Calculated properties

## YNiGe2 [Cmcm], (100) surface, 10.1 Å film
MACE-MPA-0 (machine-learned potential) results
surface energy per unit area: 1.19 J/m2

## CdHg2S3 [I-4m2, No. 119], (100) surface, 8.3 Å film
hybrid DFT (HSE06) results
surface energy per unit area: 0.25 J/m2

## MnGaB [Cmmm], (110) surface, 11.1 Å film
DFT (PBEsol) results
surface energy per unit area: 2.30 J/m2

## Ti4N3 [R-3m], (11-20) surface, 7.4 Å film
MEAM (force field) results
surface energy per unit area: 2.48 J/m2

## SrPd2Al [Pmmn, No. 59], (010) surface, 3.4 Å film
DFT (r2SCAN) results
surface energy per unit area: 1.30 J/m2

## PtCu4Ga [P-3m1, No. 164], (11-20) surface, 8.3 Å film
SG4 results
remark: doubtful: it includes the strain energy of another functional's geometry
surface energy per unit area: 1.51 J/m2

## BaAl2Te4 [P4/nbm, No. 125], (100) surface, 4.2 Å film
BEEF-vdW results
remark: doubtful: it includes the strain energy of another functional's geometry
surface energy per unit area: 0.24 J/m2

## YPd3Au4 [I4/mmm], (100) surface, 8.1 Å film
DFT (PBEsol) results
surface energy per unit area: 1.38 J/m2

## YHfP2 [R-3m, No. 166], (11-20) surface, 3.8 Å film
HISS+SOC results
remark: doubtful: it includes the strain energy of another functional's geometry
surface energy per unit area: 1.46 J/m2

## scheelite lanthanum niobate, (101) surface, 14.6 Å film
DFT (PBEsol) results
surface energy per unit area: 0.96 J/m2

## Y2SiSe [R-3m, No. 166], (11-20) surface, 10.1 Å film
SevenNet-0 (machine-learned potential) results
surface energy per unit area: 1.11 J/m2

## CaMgAuAl [C2/m, No. 12], (001) surface, 7.6 Å film
DFT (PBEsol) results
surface energy per unit area: 0.98 J/m2